Crystal, Case, Functional, Remark, Result
an isolated pair of neutral H and Ba atoms, "lowest electronic state found, spin-unrestricted", scalar-relativistic MP2, unlike r2SCAN's, net number of unpaired electrons at 0.05 Å 1; net number of unpaired electrons at 0.07 Å 1
hafnium–iridium neutral-atom pair in isolation, lowest-energy spin-unrestricted solution found, scalar-relativistic r2SCAN, -, net number of unpaired electrons at 1.1 Å 1; net number of unpaired electrons at 1.2 Å 1; net number of unpaired electrons at 1.3 Å 1; net number of unpaired electrons at 1.4 Å 1; net number of unpaired electrons at 1.5 Å 1; net number of unpaired electrons at 1.6 Å 1